DFT results

- cubic Ti7AlN2 (Fm-3m): AM05 average DOS within approximately ±0.2 eV of the Fermi level 0.997 states/eV per atom